Computed values

Compound, Space group, System, Method, Remark, Result, experimental value
rock salt GaTe (110) surface, -, 6.1 Å thick, hybrid DFT (HSE06), doubtful, work function φ 4.67 eV, -
SnGe2Si3N8, R3m, "Ge-site Bi (4-fold site), 1 out of 4", hybrid DFT (HSE06), doubtful, net magnetic moment of the simulation cell (spin only) 0.500 Bohr magnetons; maximum site-projected spin moment 0.140 Bohr magnetons, -
ordered Hf0.25Ti0.75Si (110) surface, Pmc21, 8.3 Å thick, mBEEF, doubtful: it includes the strain energy of another functional's geometry, surface energy γ 2.22 J m-2, -
intermetallic TiNb2Ga4, I4/mmm, "neutral Ga vacancy, 28-atom host supercell", r2SCAN+SOC, -, DOS within ~0.4 eV of E_F 0.491 states/eV per atom, -
La2O (lanthanum oxide), P4/mmm, "(110) facet, 10.2 Å thick", r2SCAN+SOC, -, DOS within ~0.2 eV of E_F 0.965 states/eV per atom, -
ScTiIrNi, F-43m, "(110) surface, 6.6 Å film", DFT (LDA), -, calculated E_g 0.00 eV, -
Mg2GeSe4, Fd-3m, -, WC, -, calculated E_g 0.00 eV, "Mg2GeSe4 (orthorhombic, Pnma): band gap = 2.02 eV (single crystal)"
intermetallic V2MoFe (110) surface, Fm-3m, 8.3 Å thick, PET-OMat-S (machine-learned potential), -, surface energy γ 2.69 J m-2, -
Ge5Te6, C2/m, "Ge-site In (site 2 of 3), 1 out of 15", hybrid DFT (HSE06), -, DOS within ~0.4 eV of E_F 0.381 states/eV per atom, -
NaZr2AsTe2, R-3m, -, MS-B86bl, -, DOS within ~0.4 eV of E_F 0.298 states/eV per atom, -
alpha-cristobalite BeF2 (001) surface, -, 5.0 Å thick, SevenNet-l3i5+D3(BJ) (machine-learned potential), -, surface energy γ 0.86 J m-2, -
In2Ga5Sb7 (indium gallium antimonide), P1, "In-site Mg, 1 out of 4", DFT (r2SCAN), -, calculated max. energy gap near E_F 0.419 eV; calculated ε(lowest unoccupied) − ε(highest occupied) 0.000 eV, -
TaRh2Zn, I4/mmm, "(100) surface, 10.2 Å film", DFT (r2SCAN), -, avg. NN distance r_NN 2.638 angstrom; geometric slab thickness excluding atomic radii 8.512 angstrom; shortest interatomic distance 2.602 angstrom, -
intermetallic La6RhSn2 (10-10) surface, P-62m, 7.3 Å thick, hybrid DFT (HSE06), -, DOS within ~0.2 eV of E_F 0.824 states/eV per atom, -
Y2Si3 (yttrium silicide), C2/m, -, DFT (r2SCAN), -, DOS within ~0.4 eV of E_F 0.274 states/eV per atom, -
Sb2CrS6, C2/m, -, hybrid DFT (HSE06), -, calculated E_g 0.00 eV, -